We ran LAK on S substituting for Cl in ZrNCl (R-3m) (1 in 8) and found that its net spin moment of the cell is 0.963 μB and its largest spin moment on one atom is 0.209 μB.

When the neutral C self-interstitial in Sn2Si4C3Ge3 (#25) (24-atom cell, from the pure elements) is calculated with PET-OMat-S (machine-learned potential), the formation energy is 2.11 eV.